Q: What does HSE06 + SOC give for holes in HgZnSe2 in I-42d?
A: The highest power factor normalised by the relaxation time at 300 K is 6.5 ×10¹⁰ W/(m K² s), the highest power factor normalised by the relaxation time at 600 K is 24 ×10¹⁰ W/(m K² s) and the highest power factor normalised by the relaxation time at 900 K is 49 ×10¹⁰ W/(m K² s).